Crystal  Symmetry  Method  Volume [A^3/atom]
Sr2ZrHfO6  P4mm  PBEsol  14.0